Simulation summary

At the DFT (r2SCAN) level, Nb7B2C6 [P-3m1] shows an E_form of -0.7 eV per atom.
At the rev-vdW-DF2 level, lithium gallium diselenide (LiGaSe2) [P3_121] shows an E_form of -0.8 eV per atom.
At the HSEsol level, NaNbSe2 [P6_3/mmc] shows a theoretical energy gap of 0.9 eV.
According to DFT (r2SCAN), Sr3Fe2TiO9 [P4/mmm] (remark: the magnetic order is undecided) has a largest atomic magnetic moment of 3.22 μB, a J_s of 0.54 T, a spin polarization ratio at the Fermi energy (absolute value) of 59 % and an E(lowest non-FM order) − E(FM) of 2 meV per magnetic atom.
At the r2SCAN+rVV10 level, tricalcium diantimonide (Ca3Sb2) [P-3m1] shows an E_form of -1.2 eV per atom. Measurements on it find a formation enthalpy of -728 kJ/mol (La2O3 type (D5_2), 298 K).
According to DFT (r2SCAN), Y5Mo2O12 [C2/m] has a total magnetic moment per atom of 0.1 Bohr magnetons per atom.
At the DFT (r2SCAN) level, Zr6CoAl2 [P-62m] shows a shear modulus G of 58 GPa and a tensile modulus of 148 GPa.
At the r2SCAN+U+rVV10 level, W3Mo2Cl15 [C2/m] shows an E_form of -1.2 eV per atom.